{"compound": "ZrMn2O6", "space_group": "P-31m", "system": "at 5 GPa", "method": "r2SCAN", "remark": "not the ground state", "net spin moment [μB/atom]": 0.67}
{"compound": "Ni4CaS6O2", "space_group": "R-3m", "method": "PBEsol", "net spin moment [μB/atom]": 0.06}
{"compound": "MgSbO3", "space_group": "R-3", "method": "PBEsol", "ΘD (elastic) [K]": 541.9}
{"compound": "KFrI2", "space_group": "R-3m", "method": "PET-MAD-S 1.6 (machine-learned potential)", "bulk modulus K [GPa]": 9}
{"compound": "MoWN4", "space_group": "Pmm2", "method": "optB86b-vdW", "cell volume per atom [Å³ per atom]": 9.5}
{"compound": "TiRuAl2", "space_group": "F-43m", "system": "at 4 GPa", "method": "MS2", "cell volume per atom [Å³ per atom]": 14.0}
{"compound": "Zn4S3Se", "space_group": "Amm2", "method": "TASK", "theoretical lowest direct bandgap [eV]": 3.399}
{"compound": "Mg4AuAg2", "space_group": "R-3m", "method": "SevenNet-0 (machine-learned potential)", "formation enthalpy [eV/atom]": -0.28}
{"compound": "PbInScCl6", "space_group": "P312", "method": "OFR2", "formation enthalpy [eV/atom]": -1.63}
{"compound": "BaGa2O4", "space_group": "I41/a", "method": "r2SCAN+D3(BJ)-ATM", "remark": "doubtful", "direction-averaged hole mass mh (harmonic mean) [m_0]": 1.048}
{"compound": "CrRu2Pb", "space_group": "R-3m", "method": "PBEsol", "elastic constant C33 [GPa]": 367.0, "elastic constant C44 [GPa]": 84.53, "highest zone-center phonon frequency of the computed cell [cm^-1]": 216.7, "largest local spin magnetic moment μ_spin [Bohr magnetons]": 2.442, "ν (Hill average)": 0.306, "speed of sound (longitudinal, polycrystalline) [km s⁻¹]": 5.188}
{"compound": "VPbAsO6", "space_group": "P312", "method": "r2SCAN", "cell volume per atom [Å³ per atom]": 12.7}
{"compound": "CuNi4Sc", "space_group": "F-43m", "method": "r2SCAN", "cell length a [angstrom]": 6.645, "volumetric mass density [g cm⁻³]": 7.771, "mean nearest-neighbour distance [angstrom]": 2.475, "shortest Ni nearest-neighbour distance [angstrom]": 2.335, "distance from Ni to its farthest first-shell neighbor [angstrom]": 2.363}
{"compound": "Al3B2NP4", "space_group": "R3m", "method": "HISS", "theoretical lowest direct bandgap [eV]": 1.273}
{"compound": "GaRu2W", "space_group": "Fm-3m", "method": "PBEsol", "electronic density of states near the Fermi level (within about 0.2 eV) [states/eV per atom]": 1.278, "Fermi velocity averaged over the Fermi surface [10⁵ m/s]": 2.246, "polarization-averaged intraband plasma energy [eV]": 3.905, "direction-averaged ρλ [10⁻¹⁶ Ω m²]": 8.473}
{"compound": "In2PdBa", "space_group": "Cmcm", "method": "PBEsol", "formation enthalpy [eV/atom]": -0.56}